Computed values

Calculations on Pt3Ge4IrSe4 (P1, No. 1) with r²SCAN+rVV10 yield a density ρ of 10.49 g/cm3, a ΔE vs. competing phases of 51 meV per atom, a cohesive energy of 4.96 eV atom⁻¹ and a N(EF) of 0.47 per eV per atom.
With r²SCAN, we obtain for K3Zn2HF6 (I4/mmm) a density ρ of 3.53 g/cm3, a ΔE vs. competing phases of 28 meV per atom and a cohesive energy of 3.58 eV atom⁻¹.
Calculations on Sn(Bi) in orthorhombic bismuth metasilicate (Cmc21, No. 36) with the study of a defect (r²SCAN, against HSE06's band edges) yield a mid-gap defect formation energy in the most favourable chemical-potential limit of 1.85 eV.
With r²SCAN, we obtain for Sr4Co3O10 (P21/c) a formation enthalpy of -2.15 eV atom⁻¹.
With r²SCANh, we obtain for AgCu7In8Te16 (I-4, No. 82) a density ρ of 5.95 g/cm3 and a ΔE vs. competing phases of 3 meV per atom.
With r²SCAN, we obtain for a (110) slab of Tb (terbium) (Fm-3m, No. 225) a work function φ of 3.20 eV. Measurements on Tb (P63/mmc) find a work function of 3 eV (photoemission).
With r²SCAN+rVV10, we obtain for BiSiTe3 (R-3) a density ρ of 6.10 g/cm3 and a cohesive energy of 3.17 eV atom⁻¹.
Calculations on MgZr4N5 (I4/m, No. 87) with GGA-PBEsol yield a magnetic moment per atom of 0.00 μB per atom.
With r²SCAN+rVV10, we obtain for Sr5Bi2Te2S6 (0001) (P-3m1, No. 164) a specific surface energy of 0.15 J/m².
With r²SCAN+U, we obtain for Lu2V2O7 (01-1) (P-1, No. 2) (on: cation) an energy of adsorption of CO at a metal or metalloid ion site of -1.17 eV.
With HSE, we obtain for YGa3N4 (Cm, No. 8) a calculated band-gap energy of 2.51 eV.
Calculations on ordered LaSe1.75S0.25 (P1, No. 1) with r²SCAN+rVV10 yield a compression modulus of 70 GPa.
Calculations on pyrite-type rhodium ditelluride with r²SCAN yield a formation enthalpy of -0.43 eV atom⁻¹.
Calculations on YAl3N4 (Cm, No. 8) with r²SCAN yield a formation enthalpy of -1.44 eV atom⁻¹.
With r²SCANh, we obtain for Zn16Ge8Si7CN32 (P1, No. 1) a volume of 10.6 Å3/atom.
With G0W0 with spin-orbit coupling, we obtain for Mg2GeSiN4 (Pmn21) a calculated band-gap energy of 4.56 eV.